Computed values

We ran DFT (r2SCAN) on a Ga atom (bonded to 4 O; 2.90 Å from the defect) at interstitial H (charge -1; as a hydroxyl; nearest metals Ga at 2.4 Å, In at 2.6 Å, Ga at 2.7 Å, Ga at 2.9 Å and Zn at 3.1 Å) in a-InGaZnO4 obtained at a quenching rate of 3 K ps⁻¹ (remark: such values missed their lab check; a learned potential made the glass; metals trap two of the electrons, and in HSE06 such forms are almost never as stable as charge +1) and found that its quadrupole interaction constant C_Q of the ⁷¹Ga nucleus is -16.8 MHz and its EFG asymmetry parameter η is 0.10.
We ran transition-state theory on ωB97M-V//r2SCAN+rVV10 on the reaction O-[C5H13O2Si]* + Mo(NtBu)2(NMe2)2 → O-Mo(NtBu)2(NMe2)* + [C5H13O2Si]NMe2 (Mo(NtBu)2(NMe2)2 = bis(tert-butylimido)bis(dimethylamido)molybdenum) at a full inhibitor layer of trimethoxy(propyl)silane (bound by Si(nPr)(OMe)3 + H* → SiC5H13O2* + CH4O; 2.8 per nm²), less one molecule per cell, on amorphous SiO2 film surface with an areal OH density of 4.1/nm² (cell footprint 1.45 nm², gas pressure set to 10 Pa) (remark: not checked against measurements; an unconfirmed saddle; one patch of a glass that a learned potential made; the separated products may be too high; the slab has a lower form; with estimated vibrations) and found that its log₁₀ of the net reaction rate per surface site (s⁻¹) at 150 °C, side reactions ignored is -19.3, its log₁₀ of the net reaction rate per surface site (s⁻¹) at 250 °C, side reactions ignored is -16.8 and its log₁₀ of the net reaction rate per surface site (s⁻¹) at 350 °C, side reactions ignored is -15.0.